Calculated properties

Crystal  Space group  Case  Theory  Remark  Result
tetragonal ordered Sr0.5Ca0.5F2  P4/mmm  -  LDA  -  formation energy -4.17 eV per atom
Bi4S3Te3  R3m  -1% uniaxial strain along [1-100]  PBE+D3(BJ)  doubtful  CBM effective mass 0.22 m_0
NbMo2ReS8  P3m1  -  rev-vdW-DF2  -  cell volume per atom 18.1 A^3/atom
tetragonal ordered Ba0.5Sr0.5ZrO3  P4/mmm  +3.6% biaxial strain parallel to (001), zero out-of-plane strain  PET-OMat-S+D3(BJ) (machine-learned potential)  -  E_strained − E_unstrained 40.79 meV per atom; average of the two in-plane principal stresses (tension taken as positive) 11.33 GPa